Calculated properties

According to DFT (r2SCAN), the HfSiO4–crystalline Ta3Ni interface, with 2 O/nm² at the interface (remark: a learned potential made the glass; this method failed its lab check) has a metal gate effective work function of 4.305 eV. According to DFT (r2SCAN), O interstitial at the B-type CoSi2(111)/Si(111) interface (sheet concentration of 1.95×10¹⁴ atoms/cm²) (remark: the contact is strongly strained; an idealized interface; this method failed its lab check) has a segregation energy from bulk Si of 0.04 eV, a dopant energy at the interface relative to that in bulk CoSi2 of -1.16 eV and a partition energy ΔE_part (CoSi2 − Si) of 1.20 eV. According to r2SCAN+rVV10 with HSE06 band edges, NbP(001) (I4_1md) deposited on GeO2(10-11) (P3_121) (remark: this method failed a lab check: a barrier's change between two metals on one substrate) has an electron injection barrier of 0.40 eV and a hole injection barrier of 5.03 eV. According to r2SCAN+rVV10, TaN(10-11) (P-6m2) grown on BaCu4S3(010) (Cmcm) (remark: this method failed a lab check: work of separation) has an interfacial work of separation of 2.50 J/m². At the r2SCAN with HSE06 band edges level, MoB on Ge(110) (remark: this method failed its lab check) shows an electron injection barrier of 0.45 eV and a hole injection barrier of 0.20 eV. At the hybrid DFT (HSE06) level, Sb in place of Si at the interface of SiO2 on Si(001), model with a dimer (1.69×10¹⁴ per cm²) (remark: a nearly equal site gives another shift; an idealized interface; this method failed its lab check) shows a segregation energy from bulk Si of 0.01 eV. At the HSE06 + spin-orbit coupling level, Al0.8125Ga0.1875As0.6875P0.3125/GaAs on GaAs(001) shows a conduction band offset ΔEc (positive if lower in the first layer) of -0.035 eV, a valence band offset ΔEv (positive if lower in the second layer) of -0.579 eV, a calculated energy gap of the first layer of 1.918 eV and a calculated energy gap of the second layer of 1.304 eV. According to r2SCAN+rVV10, Cmcm YGe(001) on Cm AlGa3N4(010) [wurtzite (11-20)] (remark: this method failed a lab check: work of separation) has an interfacial work of separation of 1.56 J/m².